compound	case	functional	remark	result
a bilayer of WSSe (Se-W-S from the bottom) on MoSSe (S-Mo-Se from the bottom) midway between AbA BcB and AbA CaC stacking	sites lettered from the bottom, anions in capitals, strained to a common lattice	HSE06-D3(BJ) on r2SCAN+rVV10 geometries	not checked against measurements	dipole potential step (upper vacuum relative to lower vacuum) 57.3 mV
7-layer stack of H-MoTe2 in AbA BcB CaC AbA BcB CaC AbA stacking	stacking listed bottom to top, anions in uppercase	HSE06-D3(BJ) on r2SCAN+rVV10 geometries	not checked against measurements	dipole potential step (upper vacuum relative to lower vacuum) -317.6 mV; 2D electric polarization along the upward surface normal -2.812 pC/m